Simulation summary

[r2SCAN meta-GGA] cubic Ga4Ag4HfSc7 (space group P-43m, No. 215): bulk elastic modulus = 94 GPa
[r2SCAN meta-GGA] orthorhombic Ni2CoTa (space group Amm2, No. 38): bulk elastic modulus = 231 GPa
[r2SCAN+rVV10] rhombohedral HfScAsP (space group R3m, No. 160): bulk elastic modulus = 120 GPa
[r2SCAN meta-GGA] trigonal Ti20SbS36 (space group P-3m1, No. 164): bulk elastic modulus = 43 GPa